Computed values

## La$_4$In$_2$O (space group I4/mmm)
HSE results
density of states within about 0.2 eV of the Fermi energy: 0.406 states/eV per atom

## LiNbPt$_2$ (space group P4/mmm), (001)-plane biaxial strain: +2%
BEEF-vdW results
mean atomic volume: 15 Å³ per atom